| Compound | Space group | Case | Method | Remark | Result |
|---|---|---|---|---|---|
| amorphous SiO2 with a surface F coverage of 4.1 nm⁻² | - | etch step (*O)SiF3 + *Si-F → *O-*Si + SiF4(g), where the two that stay were already bonded before the step (SiF4 leaving, with a neighbour's F; once the site has reacted with 1 HF), four-coordinate Si site, Si-F = 1.56/1.57/1.57 Å and Si-O = 1.61 Å in the initial state, 1.61 Å bond dissociates, 1.45 nm² periodic cell | HSE06-D3(BJ)//r2SCAN+rVV10 | one edge is a state of the slab's back; one patch of a glass that a learned potential made; one site of one small amorphous model; the saddle covers only part of the step; the saddle may be that of another motion; the surface is metastable, as it has a lower form | computed gap of the thin slab with its surface states (at the transition state) 6.77 eV |
| monoclinic HfO2 | P21/c | S on O's site next to Sn on Hf's site, charge +1, spin 1/2, on the O site with 3 Hf at a mean 2.08 Å, about C1 symmetry, nucleus: Hf with 7 O at 2.05 to 2.31 Å and 1 S at 2.88 Å, 2.88 Å from the atom with the most spin | HSE06 | this charge is never the stable one; the isotropic part lacks core polarization | principal ¹⁷⁷Hf hyperfine value (smallest in size) -11.2 MHz; principal ¹⁷⁷Hf hyperfine value (middle in size) -12.2 MHz; principal ¹⁷⁷Hf hyperfine value (largest in size) -12.6 MHz |